At the r2SCAN+rVV10 level, Cr3SeI4Cl3 [P3m1, no. 156] shows an elastic shear modulus of 11 GPa and a Young's modulus E of 29 GPa.